1. Ce-doped rutile GeO<sub>2</sub> (P42/mnm) with 4.17% of the Ge sites substituted (1.5×10²¹ cm⁻³), neutral-dopant supercell, cell held at the pristine r2SCAN lattice, point symmetry mmm at the site, spin-orbit coupling omitted: r²SCAN (remark: not checked against measurements; another form is close in energy, and other methods may prefer it) mean energy of the Ce f level in the conduction band (above the valence band edge) 3.12 eV, bottom of the Ce f level in the conduction band (above the valence band edge) 2.83 eV, top of the Ce f level in the conduction band (above the valence band edge) 3.59 eV, filling of the Ce f level in the conduction band 0.0 %, share on Ce of the Ce f level in the conduction band 91 %